MoSi2 [I4/mmm], substitutional Ir on the Si site by RPBE (remark: not checked against measurements) => formation energy above that of the most favorable Ir site, at the Mo-rich extreme where the formation energy of a native defect falls to zero 0.00 eV, formation energy above that of the most favorable Ir site, at the Si-rich extreme where the formation energy of a native defect falls to zero 6.29 eV, formation energy relative to the most stable Ir site, at the midpoint of the chemical potential range 2.27 eV
AlNi [Pm-3m], substitutional Ir on the Al site by PBEsol (remark: not checked against measurements) => formation energy above that of the most favorable Ir site, at the Ni-rich extreme where the formation energy of a native defect falls to zero 0.55 eV, formation energy above that of the most favorable Ir site, at the Al-rich extreme where the formation energy of a native defect falls to zero 2.54 eV, formation energy relative to the most stable Ir site, at the midpoint of the chemical potential range 1.54 eV